Calculated properties

1. trirutile MgO6Ta2, under 4 GPa: GLLB-SC electron effective mass 2.01 electron masses
2. trigonal Ge2Sc2Te5 (P-3m1): DFT-LDA electron effective mass 0.51 electron masses
3. Li5SbO5 (C2/m): DFT-LDA electron effective mass 0.56 electron masses
4. tetragonal InTe2Tl: DFT (PBE) electron effective mass 0.18 electron masses
5. ZrOSe (P-4m2), on the lattice of ZrOS: DFT (PBEsol) electron effective mass 0.40 electron masses
6. trigonal LuO3Y (P3m1), +3% biaxial (0001) strain at constant perpendicular cell length: DFT (PBEsol) electron effective mass 0.38 electron masses
7. rhombohedral Al2LaLuO6 (R32): DFT-LDA electron effective mass 1.62 electron masses
8. hexagonal CSi (P63/mmc): rev-vdW-DF2 electron effective mass 0.17 electron masses; vs lab value: CSi (α, P63mc): electron mass 0.6 m_e (averaged effective mass)